1. RuNi3La2Si4 (space group P-4m2, no. 115): r2SCAN ρ × λ (worst axis) 91.5 ×10⁻¹⁶ Ω m²
2. GaPtCe (space group Pnma, no. 62): r2SCAN ρ × λ (worst axis) 27.1 ×10⁻¹⁶ Ω m², spin polarisation of the current -30 %
3. PtMgLa3 (space group C2/m, no. 12): r2SCAN ρ × λ (worst axis) 28.3 ×10⁻¹⁶ Ω m²
4. Ca2Rh5InGe2 (space group P4/mbm): r2SCAN ρ × λ (worst axis) 45.7 ×10⁻¹⁶ Ω m²
5. YAgAl4Ge2 (space group R-3m): r2SCAN ρ × λ (worst axis) 111 ×10⁻¹⁶ Ω m²
6. BiPt2Er5 (space group I4/mcm, no. 140): r2SCAN ρ × λ (worst axis) 34.8 ×10⁻¹⁶ Ω m²
7. MgThGd2 (space group P4/mmm, no. 123): r2SCAN ρ × λ (worst axis) 33.8 ×10⁻¹⁶ Ω m²
8. Ca2Ir12P7 (space group P-3): r2SCAN ρ × λ (worst axis) 29.4 ×10⁻¹⁶ Ω m²
9. Pt3Ni (space group Pmmn, no. 59): r2SCAN ρ × λ (worst axis) 10.4 ×10⁻¹⁶ Ω m², spin polarisation of the current -1 %
10. Ga2AgRh4Fe (space group P4/mmm, no. 123): r2SCAN ρ × λ (worst axis) 18.2 ×10⁻¹⁶ Ω m², spin polarisation of the current 47 %
11. In3Pt2La (space group P6/mmm, no. 191): r2SCAN ρ × λ (worst axis) 14.0 ×10⁻¹⁶ Ω m²
12. Au5Sr2Sb3 (space group Ibam, no. 72): r²SCAN+rVV10 ρ × λ (worst axis) 35.6 ×10⁻¹⁶ Ω m²
13. Zn2RuY2 (space group Immm, no. 71): r2SCAN ρ × λ (worst axis) 20.5 ×10⁻¹⁶ Ω m²
14. YNi4Rh2 (space group I4/mmm): r2SCAN ρ × λ (worst axis) 17.5 ×10⁻¹⁶ Ω m²
15. IrLaCaGe2 (space group C2/m, no. 12): r2SCAN ρ × λ (worst axis) 75.7 ×10⁻¹⁶ Ω m²
16. CaPt2Zn4 (space group P42/mnm): r2SCAN ρ × λ (worst axis) 16.4 ×10⁻¹⁶ Ω m²
17. Ga6PdRh5 (space group Immm, no. 71): r2SCAN ρ × λ (worst axis) 16.1 ×10⁻¹⁶ Ω m²
18. Sr2RhPdBi4 (space group Amm2): r²SCAN+rVV10 ρ × λ (worst axis) 68.3 ×10⁻¹⁶ Ω m²
19. Hf3VP4 (space group P3m1): r2SCAN ρ × λ (worst axis) 70.6 ×10⁻¹⁶ Ω m²
20. Fe5Si3 (space group Cmmm, no. 65): r2SCAN ρ × λ (worst axis) 174 ×10⁻¹⁶ Ω m²
21. La2Pd5Cu2 (space group P4/mmm): r2SCAN ρ × λ (worst axis) 24.1 ×10⁻¹⁶ Ω m²
22. IrU (space group Cmcm, no. 63): r2SCAN ρ × λ (worst axis) 21.7 ×10⁻¹⁶ Ω m²
23. NiFe3La2 (space group R-3m, no. 166): r2SCAN ρ × λ (worst axis) 35.6 ×10⁻¹⁶ Ω m²
24. Er3Rh3Ga8 (space group Immm): r2SCAN ρ × λ (worst axis) 29.9 ×10⁻¹⁶ Ω m²
25. AlNi2La (space group Pmma, no. 51): r2SCAN ρ × λ (worst axis) 19.9 ×10⁻¹⁶ Ω m²
26. LaIn2SnTe4 (space group P2/m): r²SCAN+rVV10 ρ × λ (worst axis) 48.0 ×10⁻¹⁶ Ω m²
27. Y3Mg3Ir2Cu (space group P-62m): r2SCAN ρ × λ (worst axis) 30.1 ×10⁻¹⁶ Ω m²
28. Rh5Ni5Co2 (space group C2/m, no. 12): r2SCAN ρ × λ (worst axis) 11.0 ×10⁻¹⁶ Ω m², spin polarisation of the current 31 %
29. AlIn5La6 (space group Immm, no. 71): r2SCAN ρ × λ (worst axis) 36.6 ×10⁻¹⁶ Ω m²
30. Pd14CuGe (space group Amm2): r2SCAN ρ × λ (worst axis) 19.6 ×10⁻¹⁶ Ω m², spin polarisation of the current 1 %
31. Ti4Mo2C3P3 (space group C2/c): r2SCAN ρ × λ (worst axis) 28.4 ×10⁻¹⁶ Ω m²
32. Zr2As2TeSe (space group Imm2, no. 44): r2SCAN ρ × λ (worst axis) 796 ×10⁻¹⁶ Ω m²